Calculated properties

[hybrid DFT (HSE06)] Al3P2As (Cmc2_1): calculated widest gap near the Fermi level = 2.581 eV, calculated gap between filled and empty levels = 2.581 eV
[r2SCAN+SOC] Ru3RhAl4 (I4/mmm), neutral vacant Rh site, 40-atom cell: density of states within about 0.4 eV of the Fermi level = 0.559 states/eV per atom
[DFT (LDA)] YCoGe2 (Cmcm), (1 0 0) surface plane, 10.2 Å film: work function = 4.0 eV
[DFT (r2SCAN)] VNi2Si3 (P-4m2), substitutional Mo impurity at the vanadium site, 1 in 4: substitution energy = 1.0 eV
[N12] TiTa5 (P2_1/m), (1 0 0) surface plane, 10.7 Å film: density of states within about 0.2 eV of the Fermi level = 1.543 states/eV per atom
[BEEF-vdW] Mg3PtAu2 (P4/mmm), (1 0 1) surface plane, 12.1 Å film: work function = 4.0 eV
[PBEsol+D3] Ca5Se4Te (I4/m) (remark: doubtful: it includes the strain energy of another functional's geometry): energy of formation = -2.1 eV/atom
[DFT (PBEsol)] Sc10Bi5Sb3Te2 (Amm2): energy of formation = -0.9 eV/atom
[hybrid DFT (HSE06)] Ta5NbC6 (P-3m1), neutral vacant Ta site (site 2 of 3), 48-atom cell, from the pure elements (remark: doubtful: it includes the strain energy of another functional's geometry): defect formation energy = 4.6 eV
[DFT (r2SCAN)] Cd3ZnSeTe3 (Pmm2): lattice constant a = 4.473 Å, lattice constant b = 8.954 Å, lattice constant c = 6.362 Å
[DFT (r2SCAN)] Li2SnGeS4 (Cm), substitutional Sb impurity at the Ge site, 1 in 4: substitution energy = 1.8 eV
[MACE-MPA-0 (machine-learned potential)] Cu3In (I4/mmm): energy of formation = 0.0 eV/atom
[PET-OMat-S (machine-learned potential)] Ti2TaMo6 (C2/m), neutral vacant Mo site (14-fold site), 27-atom cell, from the pure elements: defect formation energy = 3.4 eV
[MS-PBEl] TiMoC (R3m): density of states within about 0.4 eV of the Fermi level = 0.700 states/eV per atom
[r2SCAN+rVV10] W2Ru3Pt (P1): density of states within about 0.4 eV of the Fermi level = 0.891 states/eV per atom
[r2SCAN+SOC] Ge8S3Se3Te2 (Cm): hole mass (harmonic mean over directions) = 0.891 m_e
[PET-OMat-S (machine-learned potential)] Hf3Se4 (C2/m) (remark: without LO-TO splitting): top optical phonon = 217 cm-1
[hybrid DFT (HSE06)] AgCu2 (I4/mmm): density of states within about 0.4 eV of the Fermi level = 0.220 states/eV per atom
[DFT (LDA)] WC-type VN: density of states within about 0.4 eV of the Fermi level = 0.252 states/eV per atom
[r2SCAN+SOC] Hf4AlP (I422), substitutional Ti impurity at the Hf site, 1 in 16 (remark: doubtful: it includes the strain energy of another functional's geometry): substitution energy = 0.2 eV
[DFT (r2SCAN)] α-NaVO3, substitutional Li impurity at the Na site (site 2 of 2), 1 in 8: lattice constant a = 10.44 Å, lattice constant b = 9.548 Å, lattice constant c = 5.842 Å, mean distance from the doped site to its 6 nearest neighbours = 2.376 Å, change in volume per atom = -1.087 %
[DFT (r2SCAN)] Cs2InBr3Cl2 (Cm): mean distance from Cl to its nearest neighbour = 2.444 Å, mean distance from Br to its nearest neighbour = 2.646 Å
[hybrid DFT (HSE06)] Ba2SrPd4Bi3 (C222), substitutional Pb impurity at the Bi site (5-fold site), 1 in 9: density of states within about 0.4 eV of the Fermi level = 0.368 states/eV per atom
[SCAN+rVV10] ScHf5N6 (C2/m), neutral vacant Hf site (site 3 of 3), 36-atom cell, from the pure elements (remark: doubtful: it includes the strain energy of another functional's geometry): defect formation energy = 1.9 eV